DFT results

a mean-field microkinetic model on rev-vdW-DF2 (worse than guessing on published processes) predicts that thermal ALD of Mo on Mo(110) from MoO2F2, then Zn(C2H5)2 (doses: 10 Pa for 2 s then 100 Pa for 10 s, with 5 s purges) (remark: this model missed its lab check; saturation is unsure, as dense layers rebuild the surface; no growth of Mo, with solid MoO2 favoured; that may be false, as this functional puts deposition too far uphill) has a net Mo growth per cycle (300 °C) of 0.00 atoms/nm².